Cu6CAs2 (P-31m), at 10 GPa / PBEsol / volume per atom 12.3 Å3/atom